Simulation summary

## Al2B3N3P2 [Cm], at 10 GPa
DFT-PBE results
average volume per atom: 9.7 A^3/atom